Calculated properties

Within LAK on r2SCAN geometries, an In atom (bonded to 6 O; 2.70 Å from the defect) at interstitial H (charge +1; as a hydroxyl; nearest metals In at 2.5 Å, Zn at 2.5 Å, Zn at 2.7 Å, Zn at 2.7 Å and In at 2.7 Å) in a-InGaZnO4 (cooling rate 270 K/ps) (remark: such values missed their lab check, which had only other elements; a learned potential made the glass) is found to have a ¹¹⁵In NMR quadrupolar coupling parameter C_Q of -196 MHz.